First-principles data

Calculations on an O atom (of a hydroxyl; neighbours Ga at 1.87 Å (which has 4 O), Ga at 1.88 Å (4 O); H at 1.089 Å; 1.09 Å from the defect) at interstitial H (charge -1; as a hydroxyl; nearest metals Ga at 2.4 Å, Ga at 2.4 Å, Ga at 2.5 Å, Ga at 2.7 Å and In at 2.9 Å) in amorphous oxide of In and Ga in the atomic ratio 1:2 with DFT (r2SCAN) (remark: not checked against measurements; a learned potential made the glass; metals trap two of the electrons, and in HSE06 such forms are almost never as stable as charge +1; includes a lasting rearrangement of the glass; without the cell's charged background, about 0.2 eV higher per unit of positive charge; with the core hole its sign may differ) yield an O 1s binding energy shift in the initial-state approximation, relative to the O mean in the pristine film of 1.01 eV and an initial-state O 1s core-level binding energy shift relative to the same atom in the defect-free structure of 0.97 eV.
Calculations on an O atom (of a hydroxyl; neighbours Ga at 1.87 Å (which has 4 O), Ga at 1.94 Å (5 O); H at 0.997 Å; 1.0 Å from the defect) at an O vacancy holding two H (charge +2; as one H on metal and a hydroxyl; the missing O was bonded to 3 Ga; nearest metals Ga at 1.9 Å, Ga at 2.0 Å, Ga at 2.4 Å, In at 3.3 Å and Ga at 3.3 Å) in amorphous In-Ga oxide (In:Ga = 1:1) with DFT (r2SCAN) (remark: not checked against measurements; a learned potential made the glass; without the cell's charged background, about 0.2 eV higher per unit of positive charge; with the core hole its sign may differ) yield an O 1s binding energy shift in the initial-state approximation, relative to the O mean in the pristine film of 0.92 eV and an initial-state O 1s core-level binding energy shift relative to the same atom in the defect-free structure of 1.17 eV.
Calculations on an O atom (neighbours Ga at 1.85 Å (which has 4 O), In at 2.09 Å (5 O), In at 2.17 Å (5 O); 2.74 Å from the defect) at an O vacancy with one H 3.4 Å away (charge -1; as H on metal; the missing O was bonded to 2 In, 1 Ga and 1 Zn; the metals nearest to the vacant site are In at 1.5 Å, In at 1.8 Å, In at 2.6 Å, In at 2.8 Å and Ga at 3.4 Å) in amorphous In-Ga-Zn-O (In:Ga:Zn = 2:3:1) with DFT (r2SCAN) (remark: not checked against measurements; a learned potential made the glass; metals trap two of the electrons, and in HSE06 such forms are almost never as stable as charge +1; without the cell's charged background, about 0.2 eV higher per unit of positive charge; with the core hole its sign may differ) yield an O 1s binding energy shift in the initial-state approximation, relative to the O mean in the pristine film of 0.45 eV and an initial-state O 1s core-level binding energy shift relative to the same atom in the defect-free structure of 0.72 eV.
Calculations on an O atom (bonded to 3 In and 1 Ga; 3.38 Å from the defect) at an O vacancy with one H 4.1 Å away (charge -1; as H on metal; the missing O was bonded to 2 Ga and 1 Zn; the metals nearest to the vacant site are In at 2.0 Å, In at 2.1 Å, In at 2.4 Å, Ga at 2.8 Å and Ga at 3.5 Å) in amorphous InGaZnO4 with DFT (r2SCAN) (remark: not checked against measurements; a learned potential made the glass; it may ionize in a larger cell; metals trap two of the electrons, and in HSE06 such forms are almost never as stable as charge +1; without the cell's charged background, about 0.2 eV higher per unit of positive charge; with the core hole its sign may differ) yield an O 1s binding energy shift in the initial-state approximation, relative to the O mean in the pristine film of -0.42 eV and an initial-state O 1s core-level binding energy shift relative to the same atom in the defect-free structure of -0.35 eV.
With DFT (r2SCAN), we obtain for an O atom (bonded to 3 Ga; 3.13 Å from the defect) at interstitial H (charge +1; as a hydroxyl; nearest metals Ga at 2.2 Å, Ga at 2.4 Å, Ga at 2.6 Å, Ga at 3.1 Å and Zn at 3.3 Å) in amorphous oxide of Ga and Zn in the atomic ratio 2:1 (remark: not checked against measurements; a learned potential made the glass; without the cell's charged background, about 0.2 eV higher per unit of positive charge; with the core hole its sign may differ) an O 1s binding energy shift in the initial-state approximation, relative to the O mean in the pristine film of 0.02 eV and an initial-state O 1s core-level binding energy shift relative to the same atom in the defect-free structure of -0.01 eV.
With DFT (r2SCAN), we obtain for an O atom (bonded to 1 Ga and 2 Zn; 1.65 Å from the defect) at interstitial H (charge -1; as a hydroxyl; nearest metals Zn at 2.3 Å, Zn at 2.4 Å, Zn at 2.5 Å, Ga at 2.5 Å and Zn at 2.7 Å) in amorphous oxide of Ga and Zn in the atomic ratio 1:5 (remark: not checked against measurements; a learned potential made the glass; metals trap two of the electrons, and in HSE06 such forms are almost never as stable as charge +1; includes a lasting rearrangement of the glass; without the cell's charged background, about 0.2 eV higher per unit of positive charge; with the core hole its sign may differ) an O 1s binding energy shift in the initial-state approximation, relative to the O mean in the pristine film of 0.00 eV and an initial-state O 1s core-level binding energy shift relative to the same atom in the defect-free structure of 0.52 eV.
With DFT (r2SCAN), we obtain for an O atom (bonded to 1 In and 3 Zn; 3.12 Å from the defect) at interstitial H (charge +1; as a hydroxyl; nearest metals Zn at 2.2 Å, Zn at 2.5 Å, In at 2.7 Å, In at 2.8 Å and Zn at 2.8 Å) in amorphous In-Zn oxide (In:Zn = 1:3) (remark: not checked against measurements; a learned potential made the glass; without the cell's charged background, about 0.2 eV higher per unit of positive charge; with the core hole its sign may differ) an O 1s binding energy shift in the initial-state approximation, relative to the O mean in the pristine film of 0.65 eV and an initial-state O 1s core-level binding energy shift relative to the same atom in the defect-free structure of 0.17 eV.
Calculations on an O atom (of a hydroxyl; neighbours Ga at 1.95 Å (which has 5 O), Zn at 2.07 Å (5 O); H at 0.976 Å; 0.98 Å from the defect) at an O vacancy holding two H (charge +2; as one H on metal and a hydroxyl; the missing O was bonded to 2 Ga and 1 Zn; nearest metals Ga at 1.5 Å, Zn at 2.4 Å, Ga at 2.5 Å, Zn at 3.1 Å and Zn at 3.3 Å) in amorphous oxide of Ga and Zn in the atomic ratio 1:1 with DFT (r2SCAN) (remark: not checked against measurements; a learned potential made the glass; without the cell's charged background, about 0.2 eV higher per unit of positive charge; with the core hole its sign may differ) yield an O 1s binding energy shift in the initial-state approximation, relative to the O mean in the pristine film of 0.52 eV and an initial-state O 1s core-level binding energy shift relative to the same atom in the defect-free structure of 1.21 eV.
With DFT (r2SCAN), we obtain for an O atom (bonded to 3 Ga; 2.09 Å from the defect) at an O vacancy (charge +2; the missing O was bonded to 3 Ga; nearest metals Ga at 1.4 Å, Ga at 2.0 Å, Ga at 2.3 Å, Ga at 2.7 Å and Ga at 3.3 Å) in am-Ga₂O₃ (remark: not checked against measurements; a learned potential made the glass; without the cell's charged background, about 0.2 eV higher per unit of positive charge; with the core hole its sign may differ) an O 1s binding energy shift in the initial-state approximation, relative to the O mean in the pristine film of -0.13 eV and an initial-state O 1s core-level binding energy shift relative to the same atom in the defect-free structure of 0.67 eV.
Calculations on an O atom (bonded to 2 In and 2 Zn; to 2 In and 1 Zn without the defect; 3.79 Å from the defect) at an O vacancy with one H 4.0 Å away (charge -1; as H on metal; the missing O was bonded to 4 Zn; the metals nearest to the vacant site are In at 1.9 Å, Zn at 2.0 Å, Zn at 2.0 Å, Zn at 2.0 Å and In at 3.2 Å) in amorphous oxide of In and Zn in the atomic ratio 1:5 with DFT (r2SCAN) (remark: not checked against measurements; a learned potential made the glass; it may ionize in a larger cell; metals trap two of the electrons, and in HSE06 such forms are almost never as stable as charge +1; without the cell's charged background, about 0.2 eV higher per unit of positive charge; with the core hole its sign may differ) yield an O 1s binding energy shift in the initial-state approximation, relative to the O mean in the pristine film of -0.31 eV and an initial-state O 1s core-level binding energy shift relative to the same atom in the defect-free structure of -0.03 eV.
With DFT (r2SCAN), we obtain for an O atom (bonded to 3 In and 1 Zn; to 4 In and 1 Zn without the defect; 3.22 Å from the defect) at an O vacancy holding two H (charge 0; as two H on metals; the missing O was bonded to 2 In, 1 Ga and 1 Zn; nearest metals Zn at 1.7 Å, Ga at 2.0 Å, In at 2.8 Å, In at 2.8 Å and In at 3.2 Å) in amorphous In-Ga-Zn-O (In:Ga:Zn = 3:2:1) (remark: not checked against measurements; a learned potential made the glass; includes a lasting rearrangement of the glass; with the core hole its sign may differ) an O 1s binding energy shift in the initial-state approximation, relative to the O mean in the pristine film of -0.12 eV and an initial-state O 1s core-level binding energy shift relative to the same atom in the defect-free structure of -0.30 eV.
With DFT (r2SCAN), we obtain for an O atom (neighbours Zn at 1.90 Å (which has 4 O), Zn at 1.96 Å (3 O), In at 2.05 Å (6 O), Zn at 2.29 Å (4 O); 2.52 Å from the defect) at an O vacancy with one H 2.3 Å away (charge -1; as H on metal; the missing O was bonded to 1 In and 3 Zn; the metals nearest to the vacant site are In at 1.9 Å, Zn at 2.0 Å, Zn at 2.2 Å, Zn at 2.2 Å and In at 3.0 Å) in amorphous In-Zn oxide (In:Zn = 1:1) (remark: not checked against measurements; a learned potential made the glass; it may ionize in a larger cell; metals trap two of the electrons, and in HSE06 such forms are almost never as stable as charge +1; without the cell's charged background, about 0.2 eV higher per unit of positive charge; with the core hole its sign may differ) an O 1s binding energy shift in the initial-state approximation, relative to the O mean in the pristine film of -0.34 eV and an initial-state O 1s core-level binding energy shift relative to the same atom in the defect-free structure of -0.84 eV.